[r²SCAN] zirconium tantalum carbide ZrTa2C2 [Immm]: volume per atom = 14 A^3/atom
[SOGGA] intermetallic ZrAgGa2 [P4/mmm], under biaxial strain of +3% in the (001) plane: computed band gap = 0.0 eV